Simulation summary

According to r2SCAN, the MnAl3 (0001) surface (space group P-6m2) has a surface energy σ of 1.42 J m-2. According to r2SCAN, the (11-20) surface of Zn3Al2Te6 (space group R3) has a surface energy σ of 0.37 J m-2. According to r2SCAN, the LaVGe3 (30-31) surface (space group P63/mmc) has a surface energy σ of 1.28 J m-2. According to r²SCAN+rVV10, the ordered Cd0.875Zn0.125Te (3 3 1) surface (space group F-43m) has a surface energy σ of 0.47 J m-2.